intermetallic AlSn (P-6m2), uniaxial [0001] strain of -3%
functional: PET-OMAD-S (machine-learned potential)
lowest zone-center optical phonon frequency (negative if imaginary): 106.2 1/cm

ordered LiCl0.8Br0.2 (I4/mmm)
functional: PBE+D3(BJ)
lowest zone-center optical phonon frequency (negative if imaginary): 68.61 1/cm

Li3Ga (Fm-3m), on the lattice of Li3Ag
functional: PBE
lowest zone-center optical phonon frequency (negative if imaginary): 186.1 1/cm

ordered RuGe0.125Si0.875 (Cm)
functional: MACE-MPA-0 (machine-learned potential)
lowest zone-center optical phonon frequency (negative if imaginary): 103.0 1/cm

magnesium iron fluoride (MgFeF4) (Cmmm), uniaxial [001] strain of -1.5%
functional: PBEsol
remark: doubtful
lowest zone-center optical phonon frequency (negative if imaginary): -49.18 1/cm

Au3CsNI (P3m1)
functional: PET-OMAD-S (machine-learned potential)
lowest zone-center optical phonon frequency (negative if imaginary): 28.02 1/cm

SrAs2O6 (P-31m), pressurized to 8 GPa
functional: LDA
lowest zone-center optical phonon frequency (negative if imaginary): 157.1 1/cm

MgZnO2 (R3m), +2.4% biaxial strain in the (0001) plane
functional: PBEsol
lowest zone-center optical phonon frequency (negative if imaginary): 75.26 1/cm
average ε_∞: 3.996
zero-frequency electronic refractive index (directional average): 1.999

niobium phosphide (NbP) (I41md)
functional: optB88-vdW
lowest zone-center optical phonon frequency (negative if imaginary): 175.2 1/cm

hexagonal MgCsCl3, under biaxial strain of -3% in the (0001) plane
functional: PBE
lowest zone-center optical phonon frequency (negative if imaginary): 33.31 1/cm

TiSiO4 (C2)
functional: MACE-MPA-0 (machine-learned potential)
lowest zone-center optical phonon frequency (negative if imaginary): 35.11 1/cm

Sn2GeSe6 (P-31m), (0001) plane strained biaxially by +2.4%, remaining dimensions unchanged
functional: MACE-MPA-0+D3(BJ) (machine-learned potential)
lowest zone-center optical phonon frequency (negative if imaginary): 45.21 1/cm

As3Sb (Pm)
functional: PET-OMAD-S (machine-learned potential)
lowest zone-center optical phonon frequency (negative if imaginary): 74.60 1/cm

inverse perovskite InLa3N
functional: r2SCAN
lowest zone-center optical phonon frequency (negative if imaginary): 82.04 1/cm

Zr2Mo2C3N (R-3m)
functional: PET-MAD-S 1.6 (machine-learned potential)
lowest zone-center optical phonon frequency (negative if imaginary): 74.52 1/cm

Sr2TiPbO6 (P4/mmm)
functional: SevenNet-0 (machine-learned potential)
lowest zone-center optical phonon frequency (negative if imaginary): -250.5 1/cm

rhombohedral KNbO3 (R3m), -0.8% uniaxial strain along [11-20]
functional: PBE
lowest zone-center optical phonon frequency (negative if imaginary): 172.7 1/cm

NbOI2 (C2), uniaxial [001] strain of -1%
functional: PBE+D3(BJ)
lowest zone-center optical phonon frequency (negative if imaginary): 53.75 1/cm

ordered ZnS0.5Se0.5 (P-4m2)
functional: PBE
lowest zone-center optical phonon frequency (negative if imaginary): 79.27 1/cm
average ε_∞: 6.636
zero-frequency electronic refractive index (directional average): 2.576

intermetallic Au3In (Fm-3m)
functional: r2SCAN
lowest zone-center optical phonon frequency (negative if imaginary): 75.73 1/cm

In2Al2PSb3 (R3m)
functional: PBE
lowest zone-center optical phonon frequency (negative if imaginary): 29.07 1/cm

aluminum niobium oxide (AlNbO4) (P-4m2)
functional: MACE-MPA-0 (machine-learned potential)
lowest zone-center optical phonon frequency (negative if imaginary): 31.52 1/cm

hexagonal WC (P-6m2)
functional: PBE
lowest zone-center optical phonon frequency (negative if imaginary): 576.2 1/cm

ordered Hg0.5Zn0.5Te (P-4m2), uniaxial [110] strain of -1.5%
functional: PBEsol
lowest zone-center optical phonon frequency (negative if imaginary): 30.12 1/cm